r2SCAN+U run on Ba2MnSi2O7 in C2/c, #15 finished: Vzz(Ba) = -7.20 ×10²¹ V/m², ηQ(Ba) = 0.60, Ba quadrupolar coupling magnitude = 41.1 MHz, max. NQR freq. (Ba) = 21.7 MHz, Vzz(Mn) = -4.41 ×10²¹ V/m², ηQ(Mn) = 0.37
r2SCAN+rVV10 run on Cs2Bi2ZnSe5 in Pnma, #62 finished: c-axis electron effective mass = 0.16 mₑ, conduction-band effective mass along b = 0.82 mₑ, effective mass of electrons along the crystallographic a axis = 23 mₑ
r2SCAN+rVV10 run on RbTmSnBr6 in P312, #149 finished: bromine 4p occupation number per atom = 5.4, Br 4p-band center vs. VBM (occupied states) = -2.14 eV
r²SCAN run on Sc2Ni2Ga in Immm, #71 finished: g(EF) = 0.57 per eV per atom
r2SCAN+rVV10 run on K2Ca3I8 in C2/m, #12 finished: average QTAIM charge of K = 0.84 e, average QTAIM charge of Ca = 1.53 e, average QTAIM charge of I = -0.78 e
r²SCAN run on RbK3Os2O6 in P-3, #147 finished: E_hull = 49 meV atom⁻¹, cohesive energy per atom = 4.48 eV atom⁻¹, mass per unit volume = 4.22 g/cc, formation energy E_f calculated with spin–orbit coupling (SOC) = -1.423 eV atom⁻¹
r²SCAN run on barium monosilicide in Cmcm, #63 finished: barium 5p occupation number per atom = 6.0, centroid of the occupied Ba 5p PDOS (EF = 0) = -14.05 eV, silicon 3p occupation number per atom = 3.6, centroid of the occupied Si 3p PDOS (EF = 0) = -2.23 eV
r2SCAN+U+rVV10 run on Cs3V2Cl9 in P6_3/mmc, #194 finished: enthalpy of formation = -1.94 eV atom⁻¹
r²SCAN run on O3-NaRhO2 in R-3m, #166 finished: K0 = 135 GPa
r²SCAN run on Nb3Se4 in C2/m, #12 finished: g(EF) = 0.24 per eV per atom
r2SCAN+rVV10 run on Ba2PdAu3Sb4 in P-4m2, #115 finished: CIE 1976 lightness = 72, a* value = -2, b* = -4, CIELAB chroma = 4
r²SCAN run on Ta5Mn in Cmmm, #65 finished: average QTAIM charge of Ta = 0.07 e, average QTAIM charge of Mn = -0.36 e